DFT results

## W(110) (clean surface), reaction [C2H5O]* + Mo(cht)(CO)3 → [C2H5O]Mo(cht)(CO)2* + CO (Mo(cht)(CO)3 = tricarbonyl(cycloheptatriene)molybdenum) at a full inhibitor layer of ethanol (bound by EtOH → C2H5O* + ½ H2; 6.7 per nm²), less one molecule per cell,, 1.48 nm² cell
rev-vdW-DF2//r2SCAN+rVV10 results
remark: not checked against measurements; from a constrained structure, not a true saddle; other bonds change too; the reference layer relaxed to a lower form; the top is only an upper limit; the top may be a constrained point on the way into the layer
E_TS − E(separated reactants): 1.60 eV

## a-HfO2 (6.7 OH/nm²), (cyclopentadienyl)tris(dimethylamido)zirconium adsorbed on a full inhibitor layer of (dimethylamino)trimethylsilane (bound by SiMe3(NMe2) + H* → SiC3H9* + C2H7N; 2.5 per nm²), 1.19 nm² cell, gas at 10 Pa
transition-state theory on ωB97M-V//r2SCAN+rVV10 results
remark: not checked against measurements; one patch of a glass that a learned potential made; with estimated vibrations
base-10 logarithm of the equilibrium fractional coverage of the intact adsorbate at 250 °C, without reactions: -7.1

## bare Ru(0001), bis(cyclopentadienyl)dimethylhafnium adsorbed on a full inhibitor layer of acetylacetone (enol) (bound by Hacac → C5H7O2* + ½ H2; 2.5 per nm²), less one molecule per cell,, 1.57 nm² cell
transition-state theory on r2SCAN+rVV10 results
remark: not checked against measurements; with estimated vibrations
Arrhenius parameter E_a of molecular desorption at 250 °C: 1.35 eV
log₁₀ of the Arrhenius prefactor for desorption of the intact molecule, in s⁻¹, at 250 °C: 20.3
base-10 logarithm of the rate constant for desorption of the intact molecule in s⁻¹ at 150 °C: 4.2
base-10 logarithm of the rate constant for desorption of the intact molecule in s⁻¹ at 250 °C: 7.3
base-10 logarithm of the rate constant for desorption of the intact molecule in s⁻¹ at 350 °C: 9.4

## Cu(111) (clean surface), reaction Ru(tmm)(CO)3 → Ru(CO)3* + tmm* (Ru(tmm)(CO)3 = tricarbonyl(trimethylenemethane)ruthenium) at a full inhibitor layer of p-toluidine (bound by toluidine → C7H8N* + ½ H2; 4.0 per nm²), less one molecule per cell,, 1.48 nm² cell, gas at 10 Pa
transition-state theory on optB88-vdW//r2SCAN+rVV10 results
remark: not checked against measurements; from a constrained structure, not a true saddle; the inhibitors move aside, over an unknown barrier; the product can fall back, so it assumes a further step that takes 1 s; the top may be a constrained point on the way into the layer; with estimated vibrations
common logarithm of the net per-site reaction rate in s⁻¹ at 150 °C, competition from other reactions ignored: -13.9
common logarithm of the net per-site reaction rate in s⁻¹ at 250 °C, competition from other reactions ignored: -13.8
common logarithm of the net per-site reaction rate in s⁻¹ at 350 °C, competition from other reactions ignored: -13.7

## bare TiN(100) slab, (ethylcyclopentadienyl)(pyrrolyl)ruthenium adsorbed on a full inhibitor layer of aniline (bound by aniline → C6H6N* + ½ H2; 4.5 per nm²), 1.78 nm² cell, gas at 10 Pa
transition-state theory on rev-vdW-DF2//r2SCAN+rVV10 results
remark: not checked against measurements; its electronic state is in doubt; with estimated vibrations
base-10 logarithm of the equilibrium fractional coverage of the intact adsorbate at 250 °C, without reactions: -9.8

## methylated a-SiO2 (SiOCH model) with 2.8 Si-CH3 and 1.4 OH per nm², reaction Ru(tmm)(CO)3 → Ru(tmm)(CO)2* + CO (Ru(tmm)(CO)3 = tricarbonyl(trimethylenemethane)ruthenium) at a full inhibitor layer of 1,3-diisopropylimidazol-2-ylidene (bound by IiPr + H* → C9H17N2*; 0.7 per nm²), 1.45 nm² cell
ωB97M-V//r2SCAN+rVV10 results
remark: not checked against measurements; from a constrained structure, not a true saddle; one patch of a glass that a learned potential made; the slab may have a lower form
E_TS − E(separated reactants): 2.00 eV
activation barrier from the adsorbed state: 2.60 eV
ΔE‡ shift of the TS level by the inhibitor (inhibited − uninhibited, best site on each): 0.88 eV